DFT results

## magnesium oxide (Cmc2_1), lattice parameters set to CoO values
DFT (PBE) results
calculated E_gap: 3.83 eV
experiment: unstrained MgO (Fm-3m): band gap = 7.6 eV

## WMoTe4 (P-6m2), +4.5% biaxial strain in the (0001) plane, other dimensions held
hybrid DFT (HSE06) results
calculated E_gap: 0.70 eV

## La2CoCuSb4 (lanthanum cobalt copper antimonide) (P-4m2), +0.75% (001) biaxial strain
WC results
calculated E_gap: 0.00 eV

## CuPt-ordered GaAlAs2
PBE+D3 results
calculated E_gap: 0.75 eV

## Ge1 Ni4 Si3 (P2_1), -1.5% (001) biaxial strain
DFT (PBEsol) results
calculated E_gap: 0.00 eV

## calcium bromide (P-3m1)
GW (G₀W₀@LDA) results
calculated E_gap: 6.72 eV

## aluminium sulfide (R-3c)
DFT (PBE) results
calculated E_gap: 2.49 eV
experiment: Al2S3 (α, P61): band gap = 4.1 eV (300 K)

## O4 Si1 Sn1 (Cmmm)
DFT (PBE) results
calculated E_gap: 1.89 eV

## AgCuO (Cmme), at 2.5 GPa
GW (G₀W₀@PBE) results
remark: doubtful: the gap is so narrow that the bands may be crossed or inverted
calculated E_gap: 0.14 eV

## ScYN2 (scandium yttrium nitride) (P3m1)
PBE0 results
calculated E_gap: 1.63 eV

## As1 Nb1 P1 Ta1 (Imm2), -2% (001) biaxial strain
DFT (PBE) results
calculated E_gap: 0.00 eV

## S1 Se1 Ti1 (P6_3mc), lattice parameters set to SnSSe values
r²SCAN+D3(BJ) results
calculated E_gap: 0.48 eV